DFT-PBEsol run on niobium molybdenum nitride NbMoN2 in P-6m2 finished: near-Fermi-level density of states (DOS, window half-width ≈ 0.2 eV) = 0.439 states/eV per atom, average Fermi velocity = 4.028 10⁵ m/s
DFT-PBEsol run on CoB (cobalt monoboride) in Cmcm finished: near-Fermi-level density of states (DOS, window half-width ≈ 0.2 eV) = 0.348 states/eV per atom, average Fermi velocity = 3.246 10⁵ m/s
DFT (LDA) run on Fe3Ga intermetallic, film with its surfaces parallel to the (111) planes, thickness: approx. 8 Å finished: near-Fermi-level density of states (DOS, window half-width ≈ 0.2 eV) = 0.971 states/eV per atom, spin polarization near the Fermi level = -46.95 %, maximum local spin moment = 2.505 μ_B
DFT-PBE run on Li (lithium), film with its surfaces parallel to the (110) planes, approximately 11 Å thick, with Sc on the outermost Li sites finished: near-Fermi-level density of states (DOS, window half-width ≈ 0.2 eV) = 1.203 states/eV per atom
LDA (VWN) run on rock-salt InN in Fm-3m, (001) surface, 4.7 Å film finished: near-Fermi-level density of states (DOS, window half-width ≈ 0.2 eV) = 0.148 states/eV per atom
DFT-PBE run on CNNbW(11-20) slab in P3m1, 4.4 Å thick film finished: near-Fermi-level density of states (DOS, window half-width ≈ 0.2 eV) = 0.841 states/eV per atom
DFT-PBEsol run on MoP (molybdenum phosphide) in P63/mmc finished: near-Fermi-level density of states (DOS, window half-width ≈ 0.2 eV) = 0.429 states/eV per atom
rev-vdW-DF2 run on delta′-dititanium nitride(001) slab, 11.0 Å thick film finished: near-Fermi-level density of states (DOS, window half-width ≈ 0.2 eV) = 0.596 states/eV per atom
DFT-PBEsol run on hcp indium(0001) slab in P63/mmc, 15.8 Å thick film finished: near-Fermi-level density of states (DOS, window half-width ≈ 0.2 eV) = 0.479 states/eV per atom
DFT-PBEsol run on CdSnSb2 in R3m, (11-20) surface, 6.9 Å film finished: near-Fermi-level density of states (DOS, window half-width ≈ 0.2 eV) = 0.552 states/eV per atom
DFT-PBEsol run on palladium platinum telluride Pd3PtTe4, film with its surfaces parallel to the (10-10) planes, thickness: approx. 7 Å finished: near-Fermi-level density of states (DOS, window half-width ≈ 0.2 eV) = 0.488 states/eV per atom
DFT-PBEsol run on platinum nickel silicide PtNiSi2, film with its surfaces parallel to the (010) planes, ~12 Å thick, indexed on the ordered crystal's axes, outermost Pt replaced by Pd finished: near-Fermi-level density of states (DOS, window half-width ≈ 0.2 eV) = 0.481 states/eV per atom
DFT-PBEsol run on CoSO in P3m1, sheet, 2 layers finished: near-Fermi-level density of states (DOS, window half-width ≈ 0.2 eV) = 1.147 states/eV per atom
DFT-PBEsol run on titanium tantalum nitride TiTaN2 in P-3m1, (10-10) surface, 12.7 Å thick film finished: near-Fermi-level density of states (DOS, window half-width ≈ 0.2 eV) = 0.595 states/eV per atom
DFT (LDA) run on platinum tin silicide Pt2SnSi in Pmn21, (100) surface, 7.2 Å thick film (remark: doubtful) finished: near-Fermi-level density of states (DOS, window half-width ≈ 0.2 eV) = 0.368 states/eV per atom
DFT-PBE run on CNZr2(110) slab in P4/mmm, 9.3 Å thick film finished: near-Fermi-level density of states (DOS, window half-width ≈ 0.2 eV) = 0.206 states/eV per atom
DFT-PBEsol run on GeMoSi(110) slab in I4mm, 6.9 Å thick film finished: near-Fermi-level density of states (DOS, window half-width ≈ 0.2 eV) = 0.715 states/eV per atom
r2SCAN+rVV10 run on IrNiSi2, (010) film, about 12 Å thick (on the ordered crystal's own axes), with Pd for the outermost Ir finished: near-Fermi-level density of states (DOS, window half-width ≈ 0.2 eV) = 0.351 states/eV per atom
DFT-PBEsol run on Cr2SeTe in P4mm, isolated sheet, 1 ML (remark: doubtful) finished: near-Fermi-level density of states (DOS, window half-width ≈ 0.2 eV) = 0.707 states/eV per atom, spin polarization near the Fermi level = 64.69 %
WC run on Li4Mg intermetallic in C2/m, (100) surface, 6.8 Å thick film finished: near-Fermi-level density of states (DOS, window half-width ≈ 0.2 eV) = 0.565 states/eV per atom
rSCAN run on BaSi (barium monosilicide) in Cmcm finished: near-Fermi-level density of states (DOS, window half-width ≈ 0.2 eV) = 0.245 states/eV per atom
DFT (r2SCAN) run on zirconium tantalum carbide Zr3Ta2C5 in R-3m finished: near-Fermi-level density of states (DOS, window half-width ≈ 0.2 eV) = 0.267 states/eV per atom
DFT-PBE run on AuSn intermetallic, film with its surfaces parallel to the (10-10) planes, approximately 8 Å thick, with Pd on the outermost Sn sites finished: near-Fermi-level density of states (DOS, window half-width ≈ 0.2 eV) = 0.411 states/eV per atom
AM05 run on CaMg in R-3m, (11-20) surface, 3.7 Å film finished: near-Fermi-level density of states (DOS, window half-width ≈ 0.2 eV) = 0.961 states/eV per atom
DFT-PBE run on CrB-type GeY(010) slab in Cmcm, 5.4 Å thick film finished: near-Fermi-level density of states (DOS, window half-width ≈ 0.2 eV) = 1.001 states/eV per atom
DFT-PBEsol run on AuCu3Sn4 in P-3m1 finished: near-Fermi-level density of states (DOS, window half-width ≈ 0.2 eV) = 0.321 states/eV per atom, G_VRH = 38.72 GPa, Hill Young's modulus EH = 101.9 GPa, c11 = 131.4 GPa, c12 = 82.66 GPa, c13 = 56.95 GPa
DFT-PBE run on Fe (iron) in Fm-3m, (001) surface, 9.1 Å thick film (remark: doubtful) finished: near-Fermi-level density of states (DOS, window half-width ≈ 0.2 eV) = 1.018 states/eV per atom, spin polarization near the Fermi level = -2.26 %, maximum local spin moment = 2.542 μ_B
DFT-PBEsol run on ScN (scandium nitride), film with its surfaces parallel to the (001) planes, approximately 14 Å thick, with Ti on the outermost Sc sites finished: near-Fermi-level density of states (DOS, window half-width ≈ 0.2 eV) = 0.314 states/eV per atom, maximum local spin moment = 0.000 μ_B
DFT (r2SCAN) run on lanthanum gallium antimonide LaGaSb2 in C2221, (110) surface, 4.3 Å thick film (remark: doubtful) finished: near-Fermi-level density of states (DOS, window half-width ≈ 0.2 eV) = 0.559 states/eV per atom
DFT-PBEsol run on AlGa2PSb2 in P3m1 finished: near-Fermi-level density of states (DOS, window half-width ≈ 0.2 eV) = 0.046 states/eV per atom, G_VRH = 32.32 GPa, Hill Young's modulus EH = 81.89 GPa, c11 = 103.0 GPa, c12 = 36.43 GPa, c13 = 31.49 GPa
DFT-PBE run on K2Au3 intermetallic in Immm, (100) surface, 9.7 Å thick film finished: near-Fermi-level density of states (DOS, window half-width ≈ 0.2 eV) = 0.170 states/eV per atom
DFT (r2SCAN) run on NiIn2 intermetallic in I4/mcm, (101) surface, 10.5 Å thick film (remark: doubtful) finished: near-Fermi-level density of states (DOS, window half-width ≈ 0.2 eV) = 0.578 states/eV per atom